Calculated properties

ωB97M-V//r2SCAN+rVV10 predicts that the reaction O-[C3H9Si]* + Hf(OiPr)4 → O-Hf(OiPr)3* + [C3H9Si]OiPr (Hf(OiPr)4 = tetraisopropoxohafnium) at a full inhibitor layer of (dimethylamino)trimethylsilane (bound by SiMe3(NMe2) + H* → SiC3H9* + C2H7N; 2.5 per nm²), less one molecule per cell, on amorphous HfO2 with 6.7 OH per 100 Å² of surface (supercell area of 1.19 nm²) (remark: not checked against measurements; one patch of a glass that a learned potential made) has a reaction energy (from the separated reactants to the adsorbed products) of -2.20 eV and a reaction energy (from the separated reactants to the separated products) of -1.17 eV.
transition-state theory on optB88-vdW//r2SCAN+rVV10 predicts that the reaction [C2H6N]* + HfI4 → I* + [C2H6N]HfI3 at a full inhibitor layer of bis(dimethylamino)dimethylsilane (bound by SiMe2(NMe2)2 → SiC4H12N* + C2H6N*; 1.3 per nm²) on clean tungsten (110) surface (1.48 nm² surface unit cell, gas-phase pressure of 10 Pa) (remark: not checked against measurements; an unconfirmed saddle; with estimated vibrations) has a log10 of the rate constant of the reaction from the adsorbed state in s⁻¹ (250 °C) of 4.6 and a log10 of the reaction probability per collision (250 °C) of -7.7.
r2SCAN+rVV10 gives the reaction HfCp(OMe)3 → C8H13HfO3* + H* (by C-H scission, on the surface's metal atoms; HfCp(OMe)3 = (cyclopentadienyl)trimethoxohafnium) on clean distorted cubic-phase TaN(100) (supercell area of 1.54 nm²) (remark: not checked against measurements; a structure isn't fully relaxed; its electronic state is in doubt; the ideal slab's distortion is peculiar to this cell) a reaction energy (from the separated reactants to the adsorbed products) of -4.86 eV.
rev-vdW-DF2//r2SCAN+rVV10 predicts that the reaction O-H* + Ru(EtCp)2 → O-Ru(EtCp)* + EtCpH (Ru(EtCp)2 = bis(ethylcyclopentadienyl)ruthenium) at a full inhibitor layer of (3-aminopropyl)triethoxysilane (bound by APTES + H* → SiC7H18NO2* + C2H6O; 0.7 per nm²) on methylated amorphous SiO2 (a model of SiOCH), with 2.8 Si-CH3 and 1.4 OH per nm² (1.45 nm² cell) (remark: not checked against measurements; one patch of a glass that a learned potential made; the slab may have a lower form) has a transition-state energy (relative to the separated reactants) of 1.97 eV, an activation barrier (from the adsorbed state) of 2.73 eV, a shift of the transition-state energy by the inhibitor (inhibited less uninhibited surface, each at its best site) of 0.77 eV, a reaction energy (from the separated reactants to the adsorbed products) of 1.20 eV and a reaction energy (from the separated reactants to the separated products) of 2.62 eV.
transition-state theory on HSE06-D3(BJ)//r2SCAN+rVV10 gives bis(acetylacetonato)dioxomolybdenum adsorbed on a full inhibitor layer of (dimethylamino)trimethylsilane (bound by SiMe3(NMe2) + H* → SiC3H9* + C2H7N; 2.7 per nm²) on amorphous Al2O3 with 7.2 OH per 100 Å² of surface (supercell area of 1.11 nm²) (remark: not checked against measurements; one patch of a glass that a learned potential made; the slab has a lower form; with estimated vibrations) a Arrhenius activation energy of molecular desorption (250 °C) of 0.89 eV, a log10 of the rate constant of molecular desorption in s⁻¹ (150 °C) of 7.9, a log10 of the rate constant of molecular desorption in s⁻¹ (250 °C) of 10.0 and a log10 of the rate constant of molecular desorption in s⁻¹ (350 °C) of 11.4.
transition-state theory on rev-vdW-DF2//r2SCAN+rVV10 gives the reaction N-H* + Ru(C6H6)(chd) → N-Ru(C6H6)(chd·H)* (Ru(C6H6)(chd) = (benzene)(1,3-cyclohexadiene)ruthenium) on OH/NH-covered β-Si3N4(0001), with 6.0 OH nm⁻² and 6.0 NH nm⁻² (1.50 nm² surface unit cell, gas-phase pressure of 10 Pa) (remark: this method missed its lab check on sticking probabilities; a higher saddle may lie on the way; a lower path may exist; a spin crossing wasn't calculated; other bonds change too; the saddle may be that of another motion; the slab has a lower form; with estimated vibrations) a log10 of the rate constant of the reaction from the adsorbed state in s⁻¹ (250 °C) of -20.3.
rev-vdW-DF2//r2SCAN+rVV10 predicts that the reaction Ru(C6H6)(chd·H)* + H2 → RuH(C6H6)* + chd·H2 on amorphous WO3 with 4.1 OH per nm² (a model of tungsten's native oxide), carrying the product of O-H* + Ru(C6H6)(chd) → O-Ru(C6H6)(chd·H)* (supercell area of 1.46 nm²) (remark: not checked against measurements; one patch of a glass that a learned potential made) has a reaction energy (from the separated reactants to the separated products) of -0.05 eV.
RPBE//r2SCAN+rVV10 predicts that the reaction C3H10NSi* → CH3* + C2H7NSi* at a full inhibitor layer of hexamethyldisilazane (bound by SiMe3(NHSiMe3) → SiC3H10N* + SiC3H9*; 1.3 per nm²) on clean molybdenum (110) surface (supercell area of 1.54 nm²) (remark: r2SCAN+rVV10 missed its lab check on layers' densities and losses; the products may lie far above their lowest places) has a reaction energy (to the adsorbed products) of 0.03 eV.
r2SCAN+rVV10 gives the reaction [C2H5O]* + MoCl5 → Cl* + [C2H5O]MoCl4* at a full inhibitor layer of ethanol (bound by EtOH → C2H5O* + ½ H2; 5.4 per nm²) on bare Co(0001) (1.47 nm² cell) a Bader charge of the reacting Co atom at the transition state of 0.15 e, a Bader charge of the reacting O atom at the transition state of -1.17 e, a Bader charge of the reacting Mo atom at the transition state of 1.27 e and a Bader charge of the reacting Cl atom at the transition state of -0.57 e.
transition-state theory on r2SCAN+rVV10 gives H2 adsorbed on wurtzite CoO(0001) with 5.7 bridging OH per nm² (a model of cobalt's native oxide), carrying the product of Ru(EtCp)2 → C14H17Ru* + H* (by C-H scission, and then H2O leaves to the gas, taking the surface's OH with it) (supercell area of 1.40 nm²) (remark: not checked against measurements; the precursor's own reaction is doubtful) a Arrhenius activation energy of molecular desorption (250 °C) of 0.02 eV, a log10 of the prefactor of molecular desorption in s⁻¹ (250 °C) of 12.7, a log10 of the rate constant of molecular desorption in s⁻¹ (150 °C) of 12.5, a log10 of the rate constant of molecular desorption in s⁻¹ (250 °C) of 12.5, a log10 of the rate constant of molecular desorption in s⁻¹ (350 °C) of 12.5 and a log10 of the rate constant of molecular desorption in s⁻¹ (450 °C) of 12.5.
rev-vdW-DF2//r2SCAN+rVV10 predicts that MoO2Cl2 adsorbed on a full inhibitor layer of benzaldehyde (bound by benzaldehyde → benzaldehyde*; 2.2 per nm²), less one molecule per cell, on bare TiN(100) (1.78 nm² cell) (remark: not checked against measurements) has a molecular adsorption energy (negative if bound) of -4.05 eV.
transition-state theory on r2SCAN+rVV10 predicts that the reaction Co(CO)3(NO) → Co(CO)2(NO)* + CO* at a full inhibitor layer of aniline (bound by aniline → C6H6N* + ½ H2; 5.4 per nm²) on bare Cu(111) (1.48 nm² cell, gas at 10 Pa) (remark: not checked against measurements; a surface atom is drawn up, over an unknown barrier; an unconfirmed saddle; with estimated vibrations) has a Arrhenius activation energy of the reaction from the adsorbed state (250 °C) of 2.48 eV, a log10 of the prefactor of the reaction from the adsorbed state in s⁻¹ (250 °C) of 12.5, a log10 of the rate constant of the reaction from the adsorbed state in s⁻¹ (250 °C) of -11.4, a log10 of the reverse rate constant in s⁻¹ (250 °C) of 11.6 and a log10 of the forward rate per site in s⁻¹, ignoring the reverse reaction (250 °C) of -22.2.
transition-state theory on rev-vdW-DF2//r2SCAN+rVV10 predicts that the reaction O-H* + HfCl4 → O-HfCl3* + HCl at a full inhibitor layer of ethanol (bound by EtOH + OH* → C2H5O* + H2O; 3.4 per nm²), less one molecule per cell, on model native oxide of Mo: a-MoO3, 4.1 OH nm⁻² (1.46 nm² surface unit cell, gas-phase pressure of 10 Pa) (remark: not checked against measurements; from a constrained structure, not a true saddle; one patch of a glass that a learned potential made; the products lie above the transition state; with estimated vibrations) has a log10 of the rate constant of the reaction from the adsorbed state in s⁻¹ (250 °C) of 4.6.
transition-state theory on r2SCAN+rVV10 gives the reaction [C4H9S]* + Hf(NMe2)4 → NMe2* + [C4H9S]Hf(NMe2)3 (Hf(NMe2)4 = tetrakis(dimethylamido)hafnium) at a full inhibitor layer of butanethiol (bound by BuSH → C4H9S* + H*; 2.5 per nm²), less one molecule per cell, on TiC(100) (clean surface) (1.21 nm² surface unit cell, gas-phase pressure of 10 Pa) (remark: not checked against measurements; the separated products may be too high; with estimated vibrations) a Arrhenius activation energy of desorption of the gaseous product (250 °C) of 1.81 eV, a log10 of the prefactor of desorption of the gaseous product in s⁻¹ (250 °C) of 21.8 and a log10 of the rate constant of desorption of the gaseous product in s⁻¹ (250 °C) of 4.4.
rev-vdW-DF2//r2SCAN+rVV10 gives the reaction Ru(tmm)(CO)3 → Ru(tmm)(CO)2* + CO* (Ru(tmm)(CO)3 = tricarbonyl(trimethylenemethane)ruthenium) at a full inhibitor layer of (tert-butyl)(dimethylamino)dimethylsilane (bound by SiMe2(tBu)(NMe2) → SiC8H20N* + ½ H2; 1.9 per nm²) on clean ruthenium (0001) surface (supercell area of 1.57 nm²) (remark: not checked against measurements; the inhibitors move aside, over an unknown barrier; the top may be a constrained point on the way into the layer) a transition-state energy (relative to the separated reactants) of 1.09 eV and a shift of the transition-state energy by the inhibitor (inhibited less uninhibited surface, each at its best site) of 4.43 eV.
r2SCAN+rVV10 predicts that (cyclopentadienyl)tris(dimethylamido)hafnium adsorbed on H/Si(110) (1 H on each first-layer Si) (supercell area of 1.25 nm²) has a shortest distance from the molecule's H to the surface's Si of 2.91 Å.
optB88-vdW//r2SCAN+rVV10 gives the reaction [C4H9S]* + MoCl5 → Cl* + [C4H9S]MoCl4 at a full inhibitor layer of butanethiol (bound by BuSH → C4H9S* + ½ H2; 7.0 per nm²), less one molecule per cell, on clean rhodium (111) surface (supercell area of 0.99 nm²) (remark: not checked against measurements; a higher saddle may lie on the way; a lower path may exist; from a constrained structure, not a true saddle; its electronic state is in doubt; r2SCAN+rVV10's magnetism here may be an artefact; the reference layer relaxed to a lower form; the true top may be higher) a transition-state energy (relative to the separated reactants) of 2.52 eV.